DFT results

ordered Ge0.75Si0.25 (R3m, #160) by DFT (r2SCAN) -> cell length a 3.968 Å, lattice constant c 38.81 Å
Cr3Si-type PtMo3, substitutional lithium on the molybdenum site, 1/24 substitution by DFT (r2SCAN) -> cell length a 4.976 Å, mean dopant–neighbour distance over the 14 closest atoms 2.865 Å, relative change in volume per atom -0.512 %